DFT results

Formula, Symmetry, Case, Functional, Remark, Result
Ge5S7Se3, P3m1, -, r2SCAN+D3(BJ), -, density of states within about 0.4 eV of the Fermi level 0.121 states/eV per atom
trigonal WMo2ReS8, P3m1, under +4.5% shear between [1-100] and [11-20], GFN1-xTB (tight binding), -, density of states within about 0.4 eV of the Fermi level 0.280 states/eV per atom
trigonal WReS4, P-3m1, under 6 GPa pressure, LDA, -, density of states within about 0.4 eV of the Fermi level 0.412 states/eV per atom
TiMo2SnS8, C2/m, -, PBEsol, -, density of states within about 0.4 eV of the Fermi level 0.466 states/eV per atom
hexagonal NbW3S8, P-6m2, -, PBEsol, -, density of states within about 0.4 eV of the Fermi level 0.186 states/eV per atom
cubic LiCrF3, P2_13, -, PBEsol, -, density of states within about 0.4 eV of the Fermi level 0.328 states/eV per atom; spin polarisation near the Fermi level 100 %; largest spin moment on one atom 3.177 μB
orthorhombic LiNb2O5, Pmmn, -, LDA, -, density of states within about 0.4 eV of the Fermi level 0.123 states/eV per atom
monoclinic Si3C2Ge, Pm, -, PBE, -, density of states within about 0.4 eV of the Fermi level 0.126 states/eV per atom
TiNbVN3, P3m1, -, PBE, -, density of states within about 0.4 eV of the Fermi level 0.462 states/eV per atom
tetragonal PbSiGe2, P-4m2, -3% axial strain along [110] at fixed cross-section, revPBE, -, density of states within about 0.4 eV of the Fermi level 0.114 states/eV per atom
orthorhombic TiSn3Se8, Cmmm, under 1 GPa pressure, PBEsol, "doubtful: the cells may differ in a second way, such as a distortion that only some of them made, so their differences needn't come from the stated change", density of states within about 0.4 eV of the Fermi level 0.466 states/eV per atom
trigonal WNbAl10, P312, -2% axial strain in the [0001] direction, PBEsol, doubtful, density of states within about 0.4 eV of the Fermi level 0.298 states/eV per atom